formula	symmetry	system	method	remark	result
AlAsBSb	R3m	-	DFT (LDA)	-	N(E) within ~0.2 eV of EF 0.195 states/eV per atom; mean Fermi speed 3.976 10⁵ m/s
Ga4MgO8Zn	F-43m	neutral Zn-on-Ga antisite defect, 28 atoms per supercell	DFT (PBEsol)	-	mean outward NN displacement Δr around the defect 0.051 angstrom; maximum host-atom displacement Δr_max 0.057 angstrom
Cd5S2Se2Te	I-4m2	(100) surface, 6.5 Å film	DFT (PBEsol)	-	E_vac − E_VBM 5.31 eV
C3NZr4	Pm-3m	-	rSCAN	doubtful: it includes the strain energy of another functional's geometry	E_form -1.35 eV per atom
S6Sn2Ti	P-3m1	-	DFT (LDA)	-	theoretical maximum bandgap in the neighbourhood of the Fermi energy 0.297 eV; theoretical HOMO-LUMO energy gap ΔEHL 0.297 eV
Al2InSb3	P3m1	-	DFT (PBE)	-	a-axis length 4.498 angstrom; unit-cell parameter c 11.03 angstrom
(11-20) Al2GaP3 surface	P3m1	5.8 Å thick	PBE0@PBE	-	theoretical minimum direct band gap 1.913 eV
2H-Se2W	-	Cl replacing Se, doped at 1 in 16, biaxially strained by +4.5% in the (0001) plane	PBE+D3(BJ)	-	a-axis length 3.428 angstrom; unit-cell parameter c 12.52 angstrom; mean dopant–neighbour distance over the 3 closest atoms 2.514 angstrom; relative change in volume per atom -0.444 %
Mg2GeSiO6	Cc	-	DFT (PBEsol)	-	a-axis length 10.30 angstrom; b 8.838 angstrom; unit-cell parameter c 5.405 angstrom; crystallographic density Dx 3.586 g/cm^3; mean nearest-neighbour (NN) spacing 1.747 angstrom; interaxial angle β in the conventional cell 112.6 deg
ordered PbSe0.75S0.25	Pm-3m	Bi replacing Pb (next to 6 Se), sublattice concentration 1/16	DFT (PBEsol)	-	theoretical HOMO-LUMO energy gap ΔEHL 0.000 eV
(110) double perovskite Ba2MoO6Zn surface	-	11.6 Å thick	DFT (PBE)	-	mean nearest-neighbour (NN) spacing 2.099 angstrom; separation of the film's two opposite outermost atomic planes 11.21 angstrom; minimum atomic pair distance r_min 1.776 angstrom
NbCoPb	F-43m	-	DFT (PBEsol)	-	Voigt–Reuss–Hill shear modulus 67.87 GPa; Hill Young's modulus EH 178.6 GPa; single-crystal elastic constant C11 290.4 GPa; single-crystal elastic constant C12 96.65 GPa; single-crystal elastic constant C44 53.32 GPa
(11-20) C2NbSi surface	P6_3mc	4.8 Å thick	DFT (PBEsol)	-	mean nearest-neighbour (NN) spacing 1.877 angstrom; separation of the film's two opposite outermost atomic planes 3.278 angstrom; minimum atomic pair distance r_min 1.793 angstrom
D03 CoFe3	Fm-3m	-	DFT (PBEsol)	-	theoretical E_gap 0.00 eV
BiC2Nb	R3m	nanosheet, 1 monolayer	r²SCAN+rVV10	doubtful	E_vac − E_VBM 5.98 eV
D022 Al3Ta	-	neutral Al vacancy (site 1 of 2), supercell size: 36 atoms, chemical potential limit: Ta-rich	PET-OMat-S (machine-learned potential)	-	energy of formation 1.51 eV
Ge2NbSi2Ti3	Pmmm	Al replacing Ge, 25% Al-doped	DFT (r2SCAN)	-	N(E) within ~0.4 eV of EF 0.565 states/eV per atom
FeCoSi4	R-3m	(11-20) surface, 5.7 Å film	DFT (PBE)	doubtful	surface energy γ 1.59 J/m^2
molybdenite (MoS2)	P6_3/mmc	neutral S vacancy, supercell size: 24 atoms, chemical potential limit: Mo-rich	MACE-MPA-0+D3(BJ) (machine-learned potential)	-	energy of formation 1.57 eV
ordered KCl0.5Br0.5	R-3m	-	WC	-	theoretical maximum bandgap in the neighbourhood of the Fermi energy 4.788 eV; theoretical HOMO-LUMO energy gap ΔEHL 4.788 eV
AsIn5P2Sb2	R3m	-	HSE03	-	theoretical E_gap 0.00 eV
CoHf2NiPt2Si4	Cm	-	DFT (PBEsol)	-	mean Ni–neighbor distance (4 nearest neighbors) 2.353 angstrom; mean Pt–neighbor distance (4 nearest neighbors) 2.342 angstrom
HfO8Ta3	I4/mmm	-	MACE-MPA-0 (machine-learned potential)	-	E_form -2.81 eV per atom
La3Nb2O14Y3	C2	-	DFT (LDA)	doubtful: the cell and its end members may not have kept one structure	ΔH_mix relative to La3NbO7 (Cmcm) and Y3NbO7 (Cmcm) 4.463 meV atom⁻¹